We ran r2SCAN on tetragonal HfCr₂Ga₄ [I4/mmm, no. 139] and found that its volume is 15.6 Å³/atom.

We ran r2SCAN+U on monoclinic SrMnSi₂O₆ [C2/c, no. 15] and found that its net magnetic moment is 0.00 μB/atom.

We ran r2SCAN on tetragonal Zr₅Fe₄Ag [P4/mmm, no. 123] and found that its mean Bader basin volume (Zr) is 14.9 Å³, its mean Bader basin volume (Fe) is 18.2 Å³ and its mean Bader basin volume (Ag) is 23.4 Å³.

We ran r2SCAN on Gd3CoAlS7 [P63] and found that its magnetisation is 0.47 T.

When NH4CN7 [P21] is calculated with r2SCAN+rVV10 shifted to the HSE06 gap, the onset of direct absorption at 1 per μm is 4.81 eV, the calculated onset above band gap is 0.06 eV, the onset of direct absorption at 10 per μm is 5.59 eV, the direct absorption at 589 nm is 0.00 per μm and the efficiency of an ideal solar cell 0.5 μm thick by direct absorption is 0.0 %.

When Sn4GeSe5 [I4] is calculated with r2SCAN+rVV10, the field gradient Vzz (Sn) is -1.46 ×10²¹ V/m², the field gradient's asymmetry (Sn) is 0.23, the field gradient Vzz (Ge) is -3.98 ×10²¹ V/m², the field gradient's asymmetry (Ge) is 0.00, the quadrupole coupling size (Ge) is 18.9 MHz and the highest NQR line (Ge) is 3.14 MHz.

When RaGd2CoO5 [Immm] is calculated with r2SCAN+U shifted to the HSE06 gap, the onset of direct absorption at 1 per μm is 4.08 eV, the calculated onset above band gap is 0.63 eV, the onset of direct absorption at 10 per μm is 4.95 eV, the direct absorption at 589 nm is 0.00 per μm and the efficiency of an ideal solar cell 0.5 μm thick by direct absorption is 0.1 %.

We ran r2SCAN+rVV10 on monoclinic K₃TbBi₂Te₆ [C2/m, no. 12] (remark: 4f levels left out) and found that its energy above hull is 4 meV/atom, its density is 5.61 g/cm³ and its formation energy with spin-orbit coupling is -0.993 eV/atom.

We ran r2SCAN on tetragonal Mg₄NiRh [I422, no. 97] (remark: metallic, and in good metals electrons carry most of the heat) and found that its electronic thermal conductivity by Wiedemann Franz at 300 K is 94 W/(m K), its bulk over shear modulus is 2.16, its longitudinal sound speed is 5.22 km/s, its transverse sound speed is 2.79 km/s, its mean sound speed is 3.12 km/s, its Debye temperature is 357 K and its minimum lattice thermal conductivity is 0.89 W/(m K).

When tetragonal La₂Rh₃AgSb₄ [P4̄m2, no. 115] is calculated with r2SCAN, the interband ε2 (3 eV) is 11 and the interband ε2 (5 eV) is 7.8.

When monoclinic NiAsO₄·H₂O [C2/c, no. 15] is calculated with r2SCAN+U, the formation energy is -1.17 eV/atom.

We ran r2SCAN+U+rVV10 shifted to the HSE06 gap on cubic Cs₂KCrCl₆ [Fm3̄m, no. 225] and found that its refractive index at long wavelengths is 1.72, its electronic permittivity is 2.95, its refractive index at 589 nm is 1.75, its Abbe number is 32, its onset of direct absorption at 1 per μm is 4.42 eV and its calculated onset above band gap is 0.13 eV.

When orthorhombic La₆Cu₅Ga [Cmmm, no. 65] is calculated with r2SCAN, the mean Bader charge (La) is 1.20 e, the mean Bader charge (Cu) is -1.19 e and the mean Bader charge (Ga) is -1.26 e.

When monoclinic Ca₂HfRuO₆ [P2₁/c, no. 14] is calculated with HSE06, the calculated band gap is 1.43 eV.

When cubic ScTaCoRu [F4̄3m, no. 216] is calculated with r2SCAN, the electrons per atom (filled shells, Sc 3d) is 1.9, the band centre from the Fermi level (filled shells, Sc 3d) is -2.57 eV, the electrons per atom (filled shells, Ta 5d) is 3.9, the band centre from the Fermi level (filled shells, Ta 5d) is -2.79 eV, the electrons per atom (filled shells, Co 3d) is 7.8 and the band centre from the Fermi level (filled shells, Co 3d) is -2.36 eV.

We ran r2SCAN on trigonal CaPt(PO₄)₂ [P3̄, no. 147] and found that its nearest neighbours (P–O) is 1.51 Å, its nearest neighbours (Pt–O) is 1.99 Å and its nearest neighbours (Ca–O) is 2.74 Å.